Calculated properties

| crystal | space group | case | theory | computed energy gap [eV] | experiment |
|---|---|---|---|---|---|
| K3NCl6 | C2/m | start: HSE06 | GW (G0W0 from HSE06) | 5.9 | - |
| MgCdS2 | Pmc21 | - | r2SCANh | 3.4 | - |
| RbMoRe₂As₃ | No. 71 | - | HSE | 0.0 | - |
| Cs₆Cr₅S₈ | No. 107 | - | r²SCAN | 1.5 | - |
| Co₃InGe₂ | No. 191 | - | r²SCAN | 0.0 | - |
| HfPtSn | No. 216 | - | HSE | 1.2 | - |
| BaMg2Sb2 | I4/mmm | - | r²SCAN | 0.8 | - |
| GaBS₃ | No. 9 | - | HSEsol | 2.9 | - |
| PbZnB₂O₅ | No. 5 | - | r²SCAN | 4.0 | - |
| CrNiP₄ | No. 18 | - | r²SCAN | 0.0 | - |
| α-MoO₃ | No. 62 | - | HSE | 3.3 | band gap 2.9 eV (direct) |
| C₅H₂N₃Cl | No. 1 | - | r2SCAN+D4 | 3.2 | - |